Calculated properties

tetragonal ScHf2Pt9 (space group P4/mmm), O_i^{×} center, 24-atom cell, chemical potentials of the pure elements by r²SCAN → formation energy E_f 1.2 eV
Hf2Mo4CN5 (space group C2), neutral Mo-on-Hf antisite, 36-atom cell, from the pure elements by r²SCAN (remark: doubtful) → formation energy E_f 1.7 eV
La3YNi8 (space group Cm), neutral Ni vacancy (site 4 of 4), 36-atom cell, from the pure elements by PET-OMat-S (machine-learned potential) → formation energy E_f 1.5 eV
monoclinic Rb2OsF2Cl4 (space group C2/m), V_Rb^{×} center, 36-atom cell, chemical potentials of the pure elements by PBEsol → formation energy E_f 3.5 eV